{"compound": "tetragonal Nb2PtSi2", "space_group": "P4/mbm, #127", "system": "neutral Si antisite on the Pt site, 30-atom cell", "method": "vdW-DF2", "density of electronic states g(E) within roughly 0.4 eV on either side of the Fermi level [states/eV per atom]": 0.567}
{"compound": "orthorhombic Ta4NbAu", "space_group": "Amm2, #38", "method": "HSEsol", "density of electronic states g(E) within roughly 0.4 eV on either side of the Fermi level [states/eV per atom]": 0.662, "alloy formation enthalpy from the Cmmm parent compounds Nb5Au and Ta5Au [meV/atom]": -12.74}
{"compound": "cubic LaYZnAl", "space_group": "F-43m, #216", "system": "neutral vacancy on the La sublattice, 32-atom cell", "method": "MVS", "density of electronic states g(E) within roughly 0.4 eV on either side of the Fermi level [states/eV per atom]": 0.624}
{"compound": "AlB2-type ytterbium diboride", "method": "DFT (PBEsol)", "remark": "doubtful: the average over energy may be far from the value at the Fermi level itself, and can even change the other way", "density of electronic states g(E) within roughly 0.4 eV on either side of the Fermi level [states/eV per atom]": 2.867}
{"compound": "orthorhombic Sn3Si7", "space_group": "Imm2, #44", "method": "TM", "density of electronic states g(E) within roughly 0.4 eV on either side of the Fermi level [states/eV per atom]": 0.113}
{"compound": "cubic YbHg", "space_group": "Pm-3m, #221", "system": "Lu at the Yb position, 1 in 16", "method": "DFT (r2SCAN)", "remark": "doubtful: the average over energy may be far from the value at the Fermi level itself, and can even change the other way", "density of electronic states g(E) within roughly 0.4 eV on either side of the Fermi level [states/eV per atom]": 4.774}
{"compound": "trigonal NbSn4S6Se4", "space_group": "P3m1, #156", "system": "Br at the S position (site 2 of 6), 1 in 24", "method": "OFR2", "density of electronic states g(E) within roughly 0.4 eV on either side of the Fermi level [states/eV per atom]": 0.249}
{"compound": "trigonal BaCaPt2Ga2", "space_group": "P-3m1, #164", "method": "AM05", "density of electronic states g(E) within roughly 0.4 eV on either side of the Fermi level [states/eV per atom]": 0.592}